Sc$_{4}$CoCu$_{2}$Ga (R$\bar{3}$m); r2SCAN meta-GGA (remark: metallic, and in good metals electrons carry most of the heat); bulk over shear modulus 1.87; longitudinal sound speed 5.38 km/s; transverse sound speed 3.01 km/s; mean sound speed 3.35 km/s; Debye temperature 387 K; minimum lattice thermal conductivity 0.96 W/(m K)
ScNi4P2 (P42/mnm); r2SCAN meta-GGA (remark: metallic, and in good metals electrons carry most of the heat); bulk over shear modulus 2.40; longitudinal sound speed 6.69 km/s; transverse sound speed 3.46 km/s; mean sound speed 3.87 km/s; Debye temperature 503 K; minimum lattice thermal conductivity 1.4 W/(m K)
L12 Pt$_{3}$Pb; r2SCAN meta-GGA (remark: metallic, and in good metals electrons carry most of the heat); bulk over shear modulus 4.11; longitudinal sound speed 3.64 km/s; transverse sound speed 1.56 km/s; mean sound speed 1.76 km/s; Debye temperature 204 K; minimum lattice thermal conductivity 0.57 W/(m K)
Sc9In2Al (P4/mmm); r2SCAN meta-GGA (remark: metallic, and in good metals electrons carry most of the heat); bulk over shear modulus 1.50; longitudinal sound speed 5.57 km/s; transverse sound speed 3.31 km/s; mean sound speed 3.66 km/s; Debye temperature 385 K; minimum lattice thermal conductivity 0.84 W/(m K)
C$_{28}$H$_{20}$Cl$_{6}$FeN$_{4}$ (P$\bar{1}$); r²SCAN+rVV10; bulk over shear modulus 2.04; longitudinal sound speed 3.49 km/s; transverse sound speed 1.90 km/s; mean sound speed 2.12 km/s; Debye temperature 282 K; minimum lattice thermal conductivity 0.81 W/(m K)
Sr2AuZn3Ge4 (P-4m2); r2SCAN meta-GGA (remark: metallic, and in good metals electrons carry most of the heat); bulk over shear modulus 2.19; longitudinal sound speed 3.97 km/s; transverse sound speed 2.11 km/s; mean sound speed 2.36 km/s; Debye temperature 257 K; minimum lattice thermal conductivity 0.61 W/(m K)
Sn$_{2}$TeSe (R$\bar{3}$m); r²SCAN+rVV10 (remark: metallic, and in good metals electrons carry most of the heat); bulk over shear modulus 1.58; longitudinal sound speed 3.84 km/s; transverse sound speed 2.25 km/s; mean sound speed 2.49 km/s; Debye temperature 241 K; minimum lattice thermal conductivity 0.49 W/(m K)
CuTc$_{2}$O$_{8}$ (P$\bar{1}$); r²SCAN+rVV10; bulk over shear modulus 1.59; longitudinal sound speed 3.30 km/s; transverse sound speed 1.93 km/s; mean sound speed 2.14 km/s; Debye temperature 264 K; minimum lattice thermal conductivity 0.68 W/(m K)
Ba$_{2}$Pd$_{4}$InGa$_{3}$ (P$\bar{4}$m2); r2SCAN meta-GGA (remark: metallic, and in good metals electrons carry most of the heat); bulk over shear modulus 4.21; longitudinal sound speed 3.53 km/s; transverse sound speed 1.50 km/s; mean sound speed 1.70 km/s; Debye temperature 180 K; minimum lattice thermal conductivity 0.46 W/(m K)
Sc$_{4}$CBiSb (Cmcm); r2SCAN meta-GGA (remark: metallic, and in good metals electrons carry most of the heat); bulk over shear modulus 1.78; longitudinal sound speed 4.87 km/s; transverse sound speed 2.76 km/s; mean sound speed 3.07 km/s; Debye temperature 329 K; minimum lattice thermal conductivity 0.75 W/(m K)
Sc$_{4}$AgAu$_{2}$Zn (R$\bar{3}$m); r2SCAN meta-GGA (remark: metallic, and in good metals electrons carry most of the heat); bulk over shear modulus 2.42; longitudinal sound speed 4.42 km/s; transverse sound speed 2.28 km/s; mean sound speed 2.56 km/s; Debye temperature 284 K; minimum lattice thermal conductivity 0.70 W/(m K)
Sc$_{5}$IrIn$_{4}$ (P4/mmm); r2SCAN meta-GGA (remark: metallic, and in good metals electrons carry most of the heat); bulk over shear modulus 1.74; longitudinal sound speed 4.55 km/s; transverse sound speed 2.60 km/s; mean sound speed 2.88 km/s; Debye temperature 310 K; minimum lattice thermal conductivity 0.71 W/(m K)
Ba$_{4}$AgIn$_{3}$ (P4/mmm); r2SCAN meta-GGA (remark: metallic, and in good metals electrons carry most of the heat); bulk over shear modulus 1.63; longitudinal sound speed 2.76 km/s; transverse sound speed 1.60 km/s; mean sound speed 1.78 km/s; Debye temperature 158 K; minimum lattice thermal conductivity 0.30 W/(m K)
CaCu$_{2}$O$_{4}$ (Pbcm); r2SCAN meta-GGA; bulk over shear modulus 1.64; longitudinal sound speed 5.53 km/s; transverse sound speed 3.21 km/s; mean sound speed 3.56 km/s; Debye temperature 471 K; minimum lattice thermal conductivity 1.3 W/(m K)
Y$_{2}$CuGe$_{2}$O$_{8}$ (Cm); r2SCAN meta-GGA; bulk over shear modulus 2.93; longitudinal sound speed 5.28 km/s; transverse sound speed 2.56 km/s; mean sound speed 2.87 km/s; Debye temperature 375 K; minimum lattice thermal conductivity 1.1 W/(m K)
FeU2Se5 (C2/c); r2SCAN meta-GGA; bulk over shear modulus 2.21; longitudinal sound speed 3.77 km/s; transverse sound speed 2.00 km/s; mean sound speed 2.24 km/s; Debye temperature 233 K; minimum lattice thermal conductivity 0.53 W/(m K)
Ba$_{2}$SnS$_{5}$ (P2$_{1}$/c); r²SCAN+rVV10; bulk over shear modulus 1.82; longitudinal sound speed 3.88 km/s; transverse sound speed 2.19 km/s; mean sound speed 2.43 km/s; Debye temperature 242 K; minimum lattice thermal conductivity 0.51 W/(m K)
La$_{3}$Os$_{2}$O$_{10}$ (C2/m); r2SCAN meta-GGA; bulk over shear modulus 2.32; longitudinal sound speed 5.10 km/s; transverse sound speed 2.67 km/s; mean sound speed 2.99 km/s; Debye temperature 377 K; minimum lattice thermal conductivity 1.0 W/(m K)
Ba2Ca3Al5Sn (P-6m2); r2SCAN meta-GGA (remark: metallic, and in good metals electrons carry most of the heat); bulk over shear modulus 1.49; longitudinal sound speed 4.62 km/s; transverse sound speed 2.75 km/s; mean sound speed 3.04 km/s; Debye temperature 298 K; minimum lattice thermal conductivity 0.61 W/(m K)
Cu2HfSe3 (C2/m); r2SCAN meta-GGA; bulk over shear modulus 2.06; longitudinal sound speed 3.52 km/s; transverse sound speed 1.91 km/s; mean sound speed 2.13 km/s; Debye temperature 230 K; minimum lattice thermal conductivity 0.54 W/(m K)
RhAgZn6 (Pmm2); r2SCAN meta-GGA (remark: metallic, and in good metals electrons carry most of the heat); bulk over shear modulus 2.76; longitudinal sound speed 4.53 km/s; transverse sound speed 2.24 km/s; mean sound speed 2.51 km/s; Debye temperature 310 K; minimum lattice thermal conductivity 0.86 W/(m K)
Zr$_{3}$RuRh$_{2}$ (P4/mmm); r2SCAN meta-GGA (remark: metallic, and in good metals electrons carry most of the heat); bulk over shear modulus 4.37; longitudinal sound speed 5.07 km/s; transverse sound speed 2.12 km/s; mean sound speed 2.40 km/s; Debye temperature 275 K; minimum lattice thermal conductivity 0.77 W/(m K)
Hf6CoP2 (P-62m); r2SCAN meta-GGA (remark: metallic, and in good metals electrons carry most of the heat); bulk over shear modulus 1.66; longitudinal sound speed 4.72 km/s; transverse sound speed 2.73 km/s; mean sound speed 3.03 km/s; Debye temperature 345 K; minimum lattice thermal conductivity 0.83 W/(m K)
PtAgIn$_{4}$ (P4/mmm); r2SCAN meta-GGA (remark: metallic, and in good metals electrons carry most of the heat); bulk over shear modulus 2.92; longitudinal sound speed 3.49 km/s; transverse sound speed 1.69 km/s; mean sound speed 1.90 km/s; Debye temperature 199 K; minimum lattice thermal conductivity 0.47 W/(m K)
Gd$_{2}$GeO$_{5}$ (P2$_{1}$/c); r2SCAN meta-GGA; bulk over shear modulus 2.38; longitudinal sound speed 4.99 km/s; transverse sound speed 2.59 km/s; mean sound speed 2.90 km/s; Debye temperature 361 K; minimum lattice thermal conductivity 0.99 W/(m K)
Ca$_{2}$Pt$_{3}$GaSi$_{4}$ (P$\bar{4}$m2); r2SCAN meta-GGA (remark: metallic, and in good metals electrons carry most of the heat); bulk over shear modulus 3.34; longitudinal sound speed 4.66 km/s; transverse sound speed 2.15 km/s; mean sound speed 2.43 km/s; Debye temperature 278 K; minimum lattice thermal conductivity 0.74 W/(m K)
KSmGeSe$_{4}$ (P2$_{1}$); r²SCAN+rVV10; bulk over shear modulus 1.71; longitudinal sound speed 3.08 km/s; transverse sound speed 1.77 km/s; mean sound speed 1.97 km/s; Debye temperature 191 K; minimum lattice thermal conductivity 0.39 W/(m K)
Y2PdGa6 (Fm-3m); r2SCAN meta-GGA (remark: metallic, and in good metals electrons carry most of the heat); bulk over shear modulus 2.24; longitudinal sound speed 4.59 km/s; transverse sound speed 2.43 km/s; mean sound speed 2.71 km/s; Debye temperature 305 K; minimum lattice thermal conductivity 0.75 W/(m K)
PtCu$_{2}$Zn$_{5}$ (I4/mmm); r2SCAN meta-GGA (remark: metallic, and in good metals electrons carry most of the heat); bulk over shear modulus 3.99; longitudinal sound speed 4.30 km/s; transverse sound speed 1.86 km/s; mean sound speed 2.11 km/s; Debye temperature 265 K; minimum lattice thermal conductivity 0.80 W/(m K)
LaYAuZn (P4mm); r2SCAN meta-GGA (remark: metallic, and in good metals electrons carry most of the heat); bulk over shear modulus 2.42; longitudinal sound speed 3.57 km/s; transverse sound speed 1.84 km/s; mean sound speed 2.06 km/s; Debye temperature 211 K; minimum lattice thermal conductivity 0.48 W/(m K)
AgHg$_{2}$InS$_{4}$ (I$\bar{4}$2m); r²SCAN+rVV10; bulk over shear modulus 4.80; longitudinal sound speed 3.56 km/s; transverse sound speed 1.44 km/s; mean sound speed 1.63 km/s; Debye temperature 166 K; minimum lattice thermal conductivity 0.42 W/(m K)
MoTe$_{2}$O$_{7}$ (P2$_{1}$/c); r2SCAN meta-GGA; bulk over shear modulus 1.26; longitudinal sound speed 3.41 km/s; transverse sound speed 2.12 km/s; mean sound speed 2.34 km/s; Debye temperature 282 K; minimum lattice thermal conductivity 0.70 W/(m K)